First-principles data

Calculations on monoclinic C₇H₁₃N₃O₃ [No. 4] with r2SCAN+rVV10 shifted to the HSE06 gap yield a refractive index at long wavelengths of 1.60, an electronic permittivity of 2.57, a refractive index at 589 nm of 1.62, a birefringence at long wavelengths of 0.072, a birefringence at 589 nm of 0.078 and a Abbe number of 53.
With r2SCAN+rVV10 shifted to the HSE06 gap, we obtain for rhombohedral CsNa₂SbCl₆ [No. 146] a refractive index at long wavelengths of 1.83, an electronic permittivity of 3.34, a refractive index at 589 nm of 1.88, a birefringence at long wavelengths of 0.018, a birefringence at 589 nm of 0.024 and a Abbe number of 19.
With r2SCAN shifted to the HSE06 gap, we obtain for trigonal Ba₃CaSb₂O₉ [No. 164] a refractive index at long wavelengths of 1.96, an electronic permittivity of 3.85, a refractive index at 589 nm of 2.01, a birefringence at long wavelengths of 0.007, a birefringence at 589 nm of 0.011 and a Abbe number of 29.
With r2SCAN shifted to the HSE06 gap, we obtain for rhombohedral Na₄MgF₆ [No. 167] a refractive index at long wavelengths of 1.33, an electronic permittivity of 1.78, a refractive index at 589 nm of 1.34, a birefringence at long wavelengths of 0.002, a birefringence at 589 nm of 0.002 and a Abbe number of 110.